Calculated properties

Q: What does PET-OMat-S (machine-learned potential) give for rhombohedral Sc3N2 (space group No. 166)?
A: The wavenumber of the lowest-lying optical phonon at the Brillouin zone centre (negative if imaginary) is 135.2 cm-1.

Q: What does hybrid DFT (HSE06) give for trigonal Al2InP2Sb (space group No. 156) (under biaxial strain of +3.6% in the (0001) plane, other dimensions fixed)?
A: The calculated direct gap E_g,dir is 0.241 eV.

Q: What does PET-OMAD-S (machine-learned potential) give for CdZn5STe5 (space group Cm)?
A: The bulk modulus B_0 is 50 GPa.

Q: What does AM05 give for tetragonal In5AlCa (space group No. 123)?
A: The density of states N(E) averaged over approximately E_F ± 0.2 eV is 0.359 states/eV per atom.

Task: estimate the rev-vdW-DF2 result for monoclinic SbSeS (space group No. 8).
Answer: formation energy from the elements -0.22 eV atom⁻¹

Q: What does DFT (PBEsol) give for monoclinic Au5Pt (space group No. 12) (under 4 GPa)?
A: The density of states N(E) averaged over approximately E_F ± 0.2 eV is 0.352 states/eV per atom.

Q: What does PET-OMAD-S (machine-learned potential) give for ε-nickel nitride ((10-10)-plane biaxial strain: +1.2%)?
A: The E_strained − E_unstrained is 2.472 meV/atom and the average in-plane stress (tensile positive) is 3.470 GPa.

Q: What does DFT (r2SCAN) give for hexagonal ordered Cs0.5Rb0.5YSe2 (space group No. 187) (remark: without LO-TO splitting)?
A: The highest-frequency Γ mode without LO–TO splitting is 229 cm-1.